Simulation summary

PBEsol on HSE06 geometries predicts that Ti on Al's site next to Y on Al's site in wurtzite AlN (space group P63mc) (charge 0, spin 1/2, about Cs symmetry, nucleus: N with 2 Al at 1.84 Å, 1 Ti at 2.01 Å and 1 Y at 2.16 Å, 2.01 Å from the atom with the most spin) has an isotropic ¹⁴N hyperfine coupling a of -3.18 MHz, an axial ¹⁴N hyperfine coupling b (A∥ = a + 2b) of 1.89 MHz, a quadrupole coupling eQVzz/h of ¹⁴N of -1.25 MHz and a net spin on the atom (in its Voronoi cell) of 0.050 electrons.